Formula; System; Method; Remark; Result
gas-phase reaction Cu(hfac)2(OH2) → Cu(hfac)2 + H2O; hfac: hexafluoroacetylacetonato; a collision-limit estimate on PBE0-D3(BJ); "not checked against measurements; at the collision or kT/h limit"; upper limit of log10 k∞ (k∞ in s⁻¹) at 400 °C 13.1
gas-phase reaction SiMe2 → SiMe + Me; -; a collision-limit estimate on CCSD(T)//PBE0-D3(BJ); not checked against measurements; "upper limit of log10 k∞ (k∞ in s⁻¹) at 200 °C -16.3; upper limit of log10 k∞ (k∞ in s⁻¹) at 300 °C -10.4; upper limit of log10 k∞ (k∞ in s⁻¹) at 400 °C -6.3"
gas-phase reaction WCl2(NMe2)4 → WCl(NMe2)4 + Cl; -; a collision-limit estimate on ωB97M(2)//PBE0-D3(BJ); "not checked against measurements; the functionals disagree widely"; "upper limit of log10 k∞ (k∞ in s⁻¹) at 200 °C -17.2; upper limit of log10 k∞ (k∞ in s⁻¹) at 300 °C -11.2; upper limit of log10 k∞ (k∞ in s⁻¹) at 400 °C -7.0"
the gas-phase reaction Co(allyl)(CO)3 → Co(allyl)(CO)2 + CO; -; a collision-limit estimate on CCSD(T)//PBE0-D3(BJ); "not checked against measurements; a large T1 diagnostic"; "upper limit of log10 k∞ (k∞ in s⁻¹) at 200 °C 6.1; upper limit of log10 k∞ (k∞ in s⁻¹) at 300 °C 8.2; upper limit of log10 k∞ (k∞ in s⁻¹) at 400 °C 9.7"
the gas-phase reaction SiH3 → SiH2 + H; -; a collision-limit estimate on ωB97M(2)//PBE0-D3(BJ); not checked against measurements; "upper limit of log10 k∞ (k∞ in s⁻¹) at 200 °C -15.5; upper limit of log10 k∞ (k∞ in s⁻¹) at 300 °C -9.9; upper limit of log10 k∞ (k∞ in s⁻¹) at 400 °C -6.1"
the gas-phase reaction SrMe2 → SrMe + Me; -; a collision-limit estimate on r2SCAN-D4//PBE0-D3(BJ); not checked against measurements; "upper limit of log10 k∞ (k∞ in s⁻¹) at 200 °C -3.3; upper limit of log10 k∞ (k∞ in s⁻¹) at 300 °C 0.1; upper limit of log10 k∞ (k∞ in s⁻¹) at 400 °C 2.5"
the gas-phase reaction GaCl2(NSi2H6) → GaCl2 + NSi2H6; NSi2H6: disilylamido; a collision-limit estimate on CCSD(T)//PBE0-D3(BJ); not checked against measurements; "upper limit of log10 k∞ (k∞ in s⁻¹) at 200 °C -24.2; upper limit of log10 k∞ (k∞ in s⁻¹) at 300 °C -16.5; upper limit of log10 k∞ (k∞ in s⁻¹) at 400 °C -11.2"
gas-phase reaction Al(SiH3)3 → Al(SiH3)2 + SiH3; -; a collision-limit estimate on CCSD(T)//PBE0-D3(BJ); not checked against measurements; "upper limit of log10 k∞ (k∞ in s⁻¹) at 200 °C -13.7; upper limit of log10 k∞ (k∞ in s⁻¹) at 300 °C -8.3; upper limit of log10 k∞ (k∞ in s⁻¹) at 400 °C -4.6"
the gas-phase reaction InF3(SMe2) → InF3 + Me2S; -; a collision-limit estimate on ωB97M-V//PBE0-D3(BJ); not checked against measurements; "upper limit of log10 k∞ (k∞ in s⁻¹) at 200 °C 3.6; upper limit of log10 k∞ (k∞ in s⁻¹) at 300 °C 5.9; upper limit of log10 k∞ (k∞ in s⁻¹) at 400 °C 7.6"
gas-phase reaction RuF4 → RuF3 + F; -; a collision-limit estimate on ωB97M(2)//PBE0-D3(BJ); not checked against measurements; "upper limit of log10 k∞ (k∞ in s⁻¹) at 200 °C -19.7; upper limit of log10 k∞ (k∞ in s⁻¹) at 300 °C -13.2; upper limit of log10 k∞ (k∞ in s⁻¹) at 400 °C -8.7"
gas-phase reaction Ga(OSiMe3)3 → Ga(OSiMe3)2 + OSiMe3; -; a collision-limit estimate on ωB97M(2)//PBE0-D3(BJ); not checked against measurements; "upper limit of log10 k∞ (k∞ in s⁻¹) at 200 °C -29.1; upper limit of log10 k∞ (k∞ in s⁻¹) at 300 °C -20.3; upper limit of log10 k∞ (k∞ in s⁻¹) at 400 °C -14.1"
the gas-phase reaction PtF2 → PtF + F; -; a collision-limit estimate on CCSD(T)//PBE0-D3(BJ); "not checked against measurements; spin-orbit coupling is treated only roughly"; "upper limit of log10 k∞ (k∞ in s⁻¹) at 200 °C -30.4; upper limit of log10 k∞ (k∞ in s⁻¹) at 300 °C -22.1; upper limit of log10 k∞ (k∞ in s⁻¹) at 400 °C -16.3"
gas-phase reaction In(dmap) → In + dmap; dmap: 1-dimethylamino-2-propoxo; a collision-limit estimate on CCSD(T)//PBE0-D3(BJ); "not checked against measurements; spin-orbit coupling is treated only roughly"; "upper limit of log10 k∞ (k∞ in s⁻¹) at 200 °C -25.6; upper limit of log10 k∞ (k∞ in s⁻¹) at 300 °C -18.2; upper limit of log10 k∞ (k∞ in s⁻¹) at 400 °C -13.0"
the gas-phase reaction TiCp(OMe)3 → TiCp(OMe)2 + OMe; -; a collision-limit estimate on r2SCAN-D4//PBE0-D3(BJ); not checked against measurements; "upper limit of log10 k∞ (k∞ in s⁻¹) at 200 °C -19.8; upper limit of log10 k∞ (k∞ in s⁻¹) at 300 °C -13.1; upper limit of log10 k∞ (k∞ in s⁻¹) at 400 °C -8.3"
gas-phase reaction [SrH2]2 → 2 SrH2; -; a collision-limit estimate on PBE0-D3(BJ); not checked against measurements; "upper limit of log10 k∞ (k∞ in s⁻¹) at 200 °C -8.6; upper limit of log10 k∞ (k∞ in s⁻¹) at 300 °C -4.1; upper limit of log10 k∞ (k∞ in s⁻¹) at 400 °C -0.9"
gas-phase reaction HfCl(OMe)3 → HfCl(OMe)2 + OMe; -; a collision-limit estimate on CCSD(T)//PBE0-D3(BJ); not checked against measurements; "upper limit of log10 k∞ (k∞ in s⁻¹) at 200 °C -36.6; upper limit of log10 k∞ (k∞ in s⁻¹) at 300 °C -26.8; upper limit of log10 k∞ (k∞ in s⁻¹) at 400 °C -19.9"
gas-phase reaction La(NHtBu)3 → La(NHtBu)2 + NHtBu; -; a collision-limit estimate on ωB97M(2)//PBE0-D3(BJ); not checked against measurements; "upper limit of log10 k∞ (k∞ in s⁻¹) at 200 °C -19.6; upper limit of log10 k∞ (k∞ in s⁻¹) at 300 °C -12.5; upper limit of log10 k∞ (k∞ in s⁻¹) at 400 °C -7.5"
the gas-phase reaction Hf(allyl)(NMe2)3 → Hf(NMe2)3 + allyl; -; a collision-limit estimate on r2SCAN-D4//PBE0-D3(BJ); not checked against measurements; "upper limit of log10 k∞ (k∞ in s⁻¹) at 200 °C -9.4; upper limit of log10 k∞ (k∞ in s⁻¹) at 300 °C -4.4; upper limit of log10 k∞ (k∞ in s⁻¹) at 400 °C -0.9"
the gas-phase reaction Sr(tfac)2 → Sr(tfac) + tfac; tfac: trifluoroacetylacetonato; a collision-limit estimate on r2SCAN-D4//PBE0-D3(BJ); not checked against measurements; "upper limit of log10 k∞ (k∞ in s⁻¹) at 200 °C -35.2; upper limit of log10 k∞ (k∞ in s⁻¹) at 300 °C -25.4; upper limit of log10 k∞ (k∞ in s⁻¹) at 400 °C -18.6"
gas-phase reaction AlCl2(dmae) → AlCl2 + dmae; dmae: 2-dimethylaminoethoxo; a collision-limit estimate on PBE0-D3(BJ); not checked against measurements; "upper limit of log10 k∞ (k∞ in s⁻¹) at 200 °C -41.1; upper limit of log10 k∞ (k∞ in s⁻¹) at 300 °C -30.3; upper limit of log10 k∞ (k∞ in s⁻¹) at 400 °C -22.7"
gas-phase reaction AlMe2(CF3) → AlMe(CF3) + Me; -; a collision-limit estimate on ωB97M-V//PBE0-D3(BJ); not checked against measurements; "upper limit of log10 k∞ (k∞ in s⁻¹) at 200 °C -22.0; upper limit of log10 k∞ (k∞ in s⁻¹) at 300 °C -15.1; upper limit of log10 k∞ (k∞ in s⁻¹) at 400 °C -10.2"
gas-phase reaction Y(NH2)3 → Y(NH2)2 + NH2; -; a collision-limit estimate on CCSD(T)//PBE0-D3(BJ); not checked against measurements; "upper limit of log10 k∞ (k∞ in s⁻¹) at 200 °C -26.1; upper limit of log10 k∞ (k∞ in s⁻¹) at 300 °C -18.4; upper limit of log10 k∞ (k∞ in s⁻¹) at 400 °C -12.9"
the gas-phase reaction W(NtBu)2(NEtMe)2 → W(NtBu)2(NEtMe) + NEtMe; -; a collision-limit estimate on ωB97M-V//PBE0-D3(BJ); not checked against measurements; "upper limit of log10 k∞ (k∞ in s⁻¹) at 200 °C -17.2; upper limit of log10 k∞ (k∞ in s⁻¹) at 300 °C -10.5; upper limit of log10 k∞ (k∞ in s⁻¹) at 400 °C -5.8"
gas-phase reaction Si(CH2Ph)F3 → SiF3 + CH2Ph; -; a collision-limit estimate on CCSD(T)//PBE0-D3(BJ); not checked against measurements; "upper limit of log10 k∞ (k∞ in s⁻¹) at 200 °C -21.0; upper limit of log10 k∞ (k∞ in s⁻¹) at 300 °C -13.9; upper limit of log10 k∞ (k∞ in s⁻¹) at 400 °C -8.9"